Simulation summary

crystal  space group  theory  remark  result
vanadium molybdenum phosphide VMoP₂  P-6m2, No. 187  DFT-PBEsol  -  average volume per atom 13.5 Å^3/atom
indium titanium fluoride In₂TiF₆  P-3m1, No. 164  TM  doubtful: it includes the strain energy of another functional's geometry  E_f -2.68 eV atom⁻¹
intermetallic CrFe₅Pt  R3m, No. 160  PBEsol+DMFT  -  highest long-lived on-site d-electron moment in the paramagnetic (PM) phase 1.902 Bohr magnetons; largest instantaneous d-shell magnetic moment 2.441 Bohr magnetons; quasiparticle mass enhancement 3.285
intermetallic MoNi₅  P-62m, No. 189  PBEsol+SOC  -  electronic density of states near the Fermi level (within about 0.2 eV) 1.145 states/eV per atom